- unsupported (110) thin film of polar orthorhombic HfO<sub>2</sub> (space group Pmn21) with a thickness of 5 metal-atom layers, Miller indices referred to a 3.4 × 5.1 × 3.8 Å cell, 1 HF adsorbed per 47 Å² surface cell on each side: r2SCAN+rVV10 (remark: not checked against measurements; sensitive to the arrangement of H; the k-mesh can miss a band edge) electron affinity (from the bulk band edge, mean of both faces) 3.41 eV
- m-ZrO<sub>2</sub> (001) slab in vacuum (P21/c, 7 cation layers), unpassivated: r2SCAN+rVV10 (remark: not checked against measurements; the k-mesh can miss a band edge) electron affinity (from the bulk band edge, mean of both faces) 3.46 eV
- m-Hf<sub>0.5</sub>Zr<sub>0.5</sub>O<sub>2</sub> (010) slab in vacuum (P21/c, 6 cation layers), alternating Hf and Zr planes, +3% biaxial strain, clean surfaces: HSE06 on r2SCAN+rVV10 geometries (remark: not checked against measurements; the k-mesh can miss a band edge) electron affinity (from the bulk band edge, face with the higher vacuum level) 3.52 eV, electron affinity (from the bulk band edge, face with the lower vacuum level) 3.42 eV
- free-standing (0001)-cut membrane of corundum-structured Al<sub>2</sub>O<sub>3</sub> (R-3c) comprising 4 cationic layers, pristine surface, indexed using lattice parameters 4.8, 4.8 and 13.0 Å: HSE06 on r2SCAN+rVV10 geometries (remark: not checked against measurements; the k-mesh can miss a band edge) electron affinity (from the bulk band edge, mean of both faces) -0.83 eV
- substrate-free ultrathin film of anatase-type TiO<sub>2</sub> (parent space group I41/amd, (110) orientation, 13 cation layers), unpassivated: one-shot HSE06 on r2SCAN+rVV10 orbitals and geometries (remark: not checked against measurements; one-shot gaps come out too wide in this compound; the k-mesh can miss a band edge) electron affinity (mean of both faces) 3.77 eV, calculated band gap (counting any surface states) 4.19 eV
- isolated ZnO(110) slab of 16 cation planes built from the B1 (Fm-3m) phase, unpassivated: one-shot HSE06 on r2SCAN+rVV10 orbitals and geometries (remark: not checked against measurements; the k-mesh can miss a band edge) electron affinity (from the bulk band edge, mean of both faces) 3.87 eV